formula	symmetry	case	functional	electronic DOS in a window of about ±0.4 eV centered on the Fermi energy [states/eV per atom]
tetragonal Zr$_{2}$AgIn	P4/mmm	Cd-on-Ag substitution, 1-in-8 replacement	GGA-PBEsol	0.791